DFT results

According to rev-vdW-DF2, the reaction SiHBr3* → SiBr3* + H* on Si-terminated TaSi2(10-12) (remark: the saddle is mainly another motion than the bond's breaking) has a Si-H bond length in the transition state (breaking bond) of 1.53 Å, a magnitude of the imaginary vibrational wavenumber at the saddle point, slab kept rigid of 41 1/cm, a net atomic Bader charges summed over the adsorbate in the transition state of -0.10 e and a ZPE correction to Ea,fwd of -0.03 eV.
According to rev-vdW-DF2, SiH3OC(CH3)(CHC(CH3)(O))(ads) → SiH2OC(CH3)(CHC(CH3)(O))(ads) + H(ads) on CoSi2(111) (Si-terminated) (remark: the saddle is mainly another motion than the bond's breaking) has a Si-H bond length in the transition state (breaking bond) of 1.53 Å, a magnitude of the imaginary vibrational wavenumber at the saddle point, slab kept rigid of 162 1/cm, a net atomic Bader charges summed over the adsorbate in the transition state of -1.27 e and a ZPE correction to Ea,fwd of -0.02 eV.